| formula | space group | system | functional | remark | result |
|---|---|---|---|---|---|
| rhombohedral In5As2Sb3 | R3m | - | LDA | - | volume 31 Å³/atom |
| monoclinic Al4NP2As | Cm | - | N12 | doubtful | electron effective mass 0.19 m_e |
| BaPtZn | P63/mmc | - | SevenNet-l3i5 (machine-learned potential) | - | volume 27 Å³/atom |
| trigonal HfTi2SnC4 | P3m1 | - | r²SCAN | doubtful | electron effective mass 0.54 m_e |
| tetragonal MgBeSn2P4 | I-4 | - | PBEsol | without LO-TO splitting | highest zone-center phonon 543 cm-1 |
| tetragonal LaScGa2 | P4/mmm | under uniaxial strain of +0.5% in the [001] direction | LDA | - | volume 21 Å³/atom |
| orthorhombic Li2GeSe3 | Imm2 | under biaxial strain of +2% in the (001) plane | r²SCAN | without LO-TO splitting | highest zone-center phonon 354 cm-1 |
| monoclinic Cu2HgSiS4 | Pc | - | CAM-B3LYP | - | theoretical band gap 4.8 eV |